Computed values

orthorhombic BiDyO2Cl2 [Pmma]
functional: DFT-HSE06
remark: 4f levels left out
theoretical least direct gap: 5.42 eV

rhombohedral Sc2GeTe [R-3m]
functional: DFT-r2SCAN
formation energy: -1.18 eV/atom